First-principles data

Crystal & Space group & Case & Theory & Remark & Calculated band-gap energy [eV] & lab value \\
\hline
GeSe & - & 2D sheet, +3% uniaxial strain along the shortest lattice vector & LDA & doubtful: the k-points may have missed a band edge, or a crossing of bands & 0.70 & - \\
Ba2SnTiO6 & Fm-3m & +2% biaxial strain in the (001) plane & GW (G0W0 from PBE) & - & 3.96 & - \\
h-BN & No. 194 & ε_[1$\bar{1}$00] = +1.5%, uniaxial & HSE06 & - & 4.73 & unstrained BN (hexagonal, P63/mmc): band gap = 6.4 eV (approximate) \\
tetragonal Ga$_{2}$S$_{2}$Te & No. 109 & - & revPBE & - & 1.91 & - \\
rhombohedral BiHgO$_{2}$ & No. 166 & - & PBE+D3(BJ) & - & 0.00 & - \\
alpha′-Ag3In & Pm-3m & - & rVV10 & - & 0.00 & - \\
trigonal ZrHf$_{2}$O$_{6}$ & No. 164 & - & PBEsol & - & 3.51 & - \\
trigonal ZnMgO$_{2}$ & No. 156 & ε_[0001] = +1.2%, uniaxial & WC & - & 1.61 & Mg0.5Zn0.5O (alloy): band gap = 4.5 eV (film, metastable solid solution) \\